Calculated properties

* 3C polytype of SiC (F-43m) with indium substituting for 3.12% of the silicon at a dopant density of 1.5×10²¹ cm⁻³, periodic array of neutral dopants, at the undoped r2SCAN lattice, no spin-orbit coupling: TASK on r²SCAN geometries (remark: not checked against measurements; its carriers are neither clearly free nor bound) contribution of In's neighbours to the magnetic moment 0.20 Bohr magnetons